* Zr2TaNb5O12 (space group P1): r2SCAN+D3(BJ)-ATM hole effective mass (harmonic mean over directions) 2.646 m_0
* ordered Ga0.5Al0.5P (space group R-3m), +1% biaxial strain in the (0001) plane: PET-OMAD-S (machine-learned potential) V/N 20.9 Å3/atom
* CsKLi2Cl4 (space group Cmmm): PBEsol formation enthalpy -1.71 eV atom⁻¹
* BaSr2Zn3O6 (space group C2): DD-r2SCANH calculated band gap 5.01 eV
* LaAgMoWO8 (space group I-4): optB88-vdW (remark: doubtful: it includes the strain energy of another functional's geometry) energy relative to the composition-weighted average of LaAgMo2O8 and LaAgW2O8 in their I-4 forms -1.088 meV atom⁻¹
* Hg5S2Se2Te (space group R3m): PBEsol min. optical phonon freq. at Γ (imag. as negative) 14.85 1/cm
* CaLaGaSi (space group Amm2): PBEsol calculated band gap 0.00 eV
* VSe2 (space group R3m): r2SCAN+D3(BJ) (remark: without LO-TO splitting) highest optical phonon frequency at Γ 356 1/cm
* In4GaAl3P8 (space group P-4m2): r2SCAN formation enthalpy -0.52 eV atom⁻¹
* CsAgO2 (space group C2/c), on the lattice of RbAgO2: PBEsol min. optical phonon freq. at Γ (imag. as negative) 51.02 1/cm, direction-averaged optical dielectric constant 4.231, orientationally averaged refractive index in the long-wavelength limit 2.057
* PbZn3Te4 (space group P-43m): r2SCAN (remark: doubtful: the gap is so narrow that the bands may be inverted) hole effective mass (harmonic mean over directions) 0.517 m_0
* SiSSe (space group C2/m): RS-DDH calculated lowest direct bandgap 4.572 eV